DFT results

Sc2AuAl3 [R-3m]
functional: r2SCAN
resistivity times mean free path along worst axis: 12.7 ×10⁻¹⁶ Ω m²
spin polarisation of current: -7 %